Calculated properties

According to r²SCAN+rVV10 with HSE06 band edges, Fm-3m NaCl(110) on F-43m AlSb(110), fit 2 has a valence band offset ΔE$_v$ (positive if lower in AlSb) of -4.34 eV and a conduction band offset ΔE$_c$ (positive if lower in AlSb) of 0.788 eV.